Computed values

compound & space group & theory & remark & isotropic shear modulus μ (Hill approximation) [GPa] & Hill Young's modulus EH [GPa] & energy relative to the P21/c phase [meV per atom] & Hill-averaged Poisson ratio \\
\hline
1T-ZrSe2 & P-3m1 & GFN1-xTB (tight binding) & doubtful: it relaxed to a cell whose proportions differ from the given one's by over 8% & 15.94 & 42.35 & 66.68 & 0.328 \\